First-principles data

Within r2SCAN, Sn segregated at the Σ7 (321)[$\bar{1}$11] symmetric tilt grain boundary in fcc Rh (one impurity atom per 0.81 nm²) (remark: not checked against measurements; the host has moments that may be an artifact) is found to have a segregation energy to the free surface, referenced to a substitutional solute in bulk Rh, most favourable site on either fracture surface (negative favours segregation) of -1.84 eV.
Within r²SCAN+rVV10, Mg at the coincidence interface of Rh(111) with two sheets of graphene (solute coverage of one atom per 0.81 nm², surface unit cells matched 13:16, relative rotation 13.9°, -1.6% and -1.6% strain on graphene) (remark: not checked against measurements; an idealized interface, with no sites tried inside the graphene; the host has moments that may be an artifact) is found to have a free-surface segregation energy from a substitutional site in bulk Rh (negative if bound) (solute on the graphene fracture surface) of 2.39 eV.
Within r2SCAN, Zr at the Rh(111)/TiN(111) coincidence interface with Ti-terminated TiN (A = 1.00 nm² per solute, coincidence lattice of 16:13 surface meshes, azimuthal rotation 13.9°, TiN strained by -0.4% and -0.4%) (remark: not checked against measurements; an idealized interface, with no sites tried inside the TiN; the conductor would break within itself first) is found to have a fracture-surface segregation energy of a solute in Rh, from a bulk substitutional site to the Rh fracture surface, negative if bound of -0.31 eV.